DFT results

We ran PBEsol on rescaled r2SCAN geometries on a freestanding [111]-oriented nanowire, 0.59 nm in diameter, of trimolybdenum silicide (#223) (16 atoms per unit cell, composition Mo12Si4) (remark: not checked against measurements) and found that its excess energy over the bulk crystal (0 K) is 1.947 eV/atom and its excess energy per nominal surface area (0 K) is 3.20 J/m². When a free-standing 0.43 nm thick (100) film of W2N (I41/amd) (2 atomic layers) is calculated with PBEsol on rescaled r2SCAN geometries (remark: not checked against measurements), the excess energy over the bulk crystal (0 K) is 0.756 eV/atom and the excess energy per nominal surface area (0 K) is 2.17 J/m². When a free-standing 0.22 nm thick (110) film of Os2Al3 (I4/mmm) (1 atomic layer) is calculated with RPBE on rescaled r2SCAN geometries (remark: not checked against measurements), the excess energy over the bulk crystal (0 K) is 1.586 eV/atom and the excess energy per nominal surface area (0 K) is 1.99 J/m². We ran r2SCAN on a freestanding 3.22 nm thick membrane with (010) surface orientation, made of zirconium disilicide (#63) (slab of 21 atomic layers cleaved to leave Si 2.14 Å above the underlying Zr plane on each face) (remark: not checked against measurements) and found that its excess energy over the bulk crystal (0 K, surplus atoms referred to diamond Si) is 0.137 eV/atom and its excess energy per nominal surface area (0 K, surplus atoms referred to diamond Si) is 2.11 J/m². When a free-standing 0.45 nm diameter [100] nanowire of PdSi (Pnma) (6 atoms per repeat, as Pd3Si3) is calculated with PBEsol on rescaled r2SCAN geometries (remark: not checked against measurements; partly reconstructed from the ideal cut), the excess energy over the bulk crystal (0 K) is 1.466 eV/atom and the excess energy per nominal surface area (0 K) is 1.81 J/m². When a free-standing 0.97 nm diameter [110] nanowire of Al3Hf (I4/mmm) (D022 structure, 24 atoms per repeat, as Al18Hf6) is calculated with r2SCAN (remark: not checked against measurements), the excess energy over the bulk crystal (0 K) is 0.806 eV/atom and the excess energy per nominal surface area (0 K) is 1.84 J/m². We ran RPBE on rescaled PBEsol geometries on a freestanding [2-1-10]-oriented nanowire, 1.52 nm in diameter, of cobalt metal (#194) (43 atoms/cell) (remark: not checked against measurements) and found that its excess energy over the bulk crystal (0 K) is 0.385 eV/atom and its excess energy per nominal surface area (0 K) is 2.16 J/m². When a freestanding [100]-oriented nanowire, 1.34 nm in diameter, of Al3Ru2 (#139) (32 atoms per unit cell, composition Al19Ru13) is calculated with r2SCAN (remark: not checked against measurements; magnetic here, unlike the bulk, perhaps spuriously), the excess energy over the bulk crystal (0 K, surplus atoms referred to Ru metal) is 0.605 eV/atom and the excess energy per nominal surface area (0 K, surplus atoms referred to Ru metal) is 2.40 J/m². When a freestanding 0.68 nm thick membrane with (111) surface orientation, made of AlSc (#221) (7 atomic planes, top and bottom surfaces terminated by aluminum) is calculated with RPBE on rescaled r2SCAN geometries (remark: not checked against measurements), the excess energy over the bulk crystal (0 K, surplus atoms referred to Al metal) is 0.485 eV/atom and the excess energy per nominal surface area (0 K, surplus atoms referred to Al metal) is 1.35 J/m². We ran PBEsol on rescaled r2SCAN geometries on a freestanding [100]-oriented nanowire, 0.74 nm in diameter, of tantalum(III) nitride (#225) (18 atoms per unit cell, composition Ta9N9) (remark: not checked against measurements) and found that its excess energy over the bulk crystal (0 K) is 0.669 eV/atom and its excess energy per nominal surface area (0 K) is 1.90 J/m². When a freestanding [110]-oriented nanowire, 0.6 nm in diameter, of hafnium(III) nitride (#225) (8 atoms per unit cell, composition Hf4N4) is calculated with RPBE on rescaled r2SCAN geometries (remark: not checked against measurements), the excess energy over the bulk crystal (0 K) is 1.036 eV/atom and the excess energy per nominal surface area (0 K) is 2.15 J/m². We ran PBEsol on rescaled r2SCAN geometries on a free-standing 0.63 nm thick (11-20) film of Pd2Al3 (P-3m1) (3 atomic layers) (remark: not checked against measurements) and found that its excess energy over the bulk crystal (0 K) is 0.476 eV/atom and its excess energy per nominal surface area (0 K) is 1.53 J/m². We ran PBEsol on rescaled r2SCAN geometries on a free-standing 0.45 nm diameter [100] nanowire of ZrN (Fm-3m) (6 atoms per repeat, as Zr3N3) (remark: not checked against measurements; run without spin, though it may be magnetic) and found that its excess energy over the bulk crystal (0 K) is 1.691 eV/atom and its excess energy per nominal surface area (0 K) is 2.56 J/m². When a freestanding [0001]-oriented nanowire, 0.43 nm in diameter, of Al3Cu2 (#164) (5 atoms per unit cell, composition Al3Cu2) is calculated with r2SCAN (remark: not checked against measurements), the excess energy over the bulk crystal (0 K) is 1.298 eV/atom and the excess energy per nominal surface area (0 K) is 1.54 J/m². When a freestanding [010]-oriented nanowire, 1.05 nm in diameter, of dinickel silicide (#62) (30 atoms per unit cell, composition Ni20Si10) is calculated with r2SCAN (remark: not checked against measurements; magnetic here, unlike the bulk, perhaps spuriously), the excess energy over the bulk crystal (0 K) is 0.602 eV/atom and the excess energy per nominal surface area (0 K) is 2.37 J/m². We ran RPBE on rescaled r2SCAN geometries on a free-standing 1.79 nm thick (001) film of PtSi (Pnma) (24 atomic layers, both faces Si-terminated and cut 0.66 Å above the next Pt layer) (remark: not checked against measurements) and found that its excess energy over the bulk crystal (0 K) is 0.135 eV/atom and its excess energy per nominal surface area (0 K) is 1.25 J/m². We ran r2SCAN on a freestanding [0001]-oriented nanowire, 0.44 nm in diameter, of titanium (#194) (4 atoms/cell) (remark: not checked against measurements; magnetic here, unlike the bulk, perhaps spuriously) and found that its excess energy over the bulk crystal (0 K) is 2.309 eV/atom and its excess energy per nominal surface area (0 K) is 2.33 J/m². When a freestanding [10-10]-oriented nanowire, 0.48 nm in diameter, of rhenium (#194) (6 atoms/cell) is calculated with PBEsol on rescaled r2SCAN geometries (remark: not checked against measurements), the excess energy over the bulk crystal (0 K) is 2.819 eV/atom and the excess energy per nominal surface area (0 K) is 3.75 J/m². We ran r2SCAN on a freestanding [0001]-oriented nanowire, 0.97 nm in diameter, of Al3Pt2 (#164) (24 atoms per unit cell, composition Al14Pt10) (remark: not checked against measurements) and found that its excess energy over the bulk crystal (0 K, surplus atoms referred to Pt metal) is 0.656 eV/atom and its excess energy per nominal surface area (0 K, surplus atoms referred to Pt metal) is 1.60 J/m². When a freestanding [001]-oriented nanowire, 0.82 nm in diameter, of hafnium disilicide (#63) (12 atoms per unit cell, composition Hf4Si8) is calculated with r2SCAN (remark: not checked against measurements; magnetic here, unlike the bulk, perhaps spuriously), the excess energy over the bulk crystal (0 K) is 1.027 eV/atom and the excess energy per nominal surface area (0 K) is 2.10 J/m². When a freestanding 2.84 nm thick membrane with (111) surface orientation, made of Al2Sc (#227) (slab of 25 atomic layers cleaved to leave Al 1.64 Å above the underlying Sc plane on each face) is calculated with PBEsol on rescaled r2SCAN geometries (remark: not checked against measurements), the excess energy over the bulk crystal (0 K, surplus atoms referred to Al metal) is 0.084 eV/atom and the excess energy per nominal surface area (0 K, surplus atoms referred to Al metal) is 1.07 J/m².